Compound; Space group; System; Functional; Remark; Result
4-cation-layer α-Al2O3(0001) slab (corundum, R-3c) in vacuum; -; bare slab, Miller indices for a 4.8 × 4.8 × 13.0 Å cell; r²SCAN+rVV10; not checked against measurements; "mean bond length of O bound to 3 cations (at the surface) 1.79 Å; mean Bader charge of O bound to 3 cations (at the surface) -1.65 e"
bixbyite In2O3; Ia-3, No. 206; Re dopant on an In site, lowest-energy configuration for each charge state; HSE06; "the supercell may bias an open shell's anisotropy; not checked against measurements"; "change in formation energy at a hydrostatic volume change of -1.5% (charge +3, Fermi level at the valence band top) 27 meV; change in formation energy at a hydrostatic volume change of +1.5% (charge +3, Fermi level at the valence band top) -32 meV; change in formation energy at -2% biaxial strain in the (001) plane in the most favourable orientation (charge +3, Fermi level at the valence band top) 96 meV; change in formation energy at +2% biaxial strain in the (001) plane in the most favourable orientation (charge +3, Fermi level at the valence band top) -25 meV; change in formation energy at -1% strain under uniaxial stress along [110] in the most favourable orientation (charge +3, Fermi level at the valence band top) 16 meV; change in formation energy at +1% strain under uniaxial stress along [110] in the most favourable orientation (charge +3, Fermi level at the valence band top) -13 meV"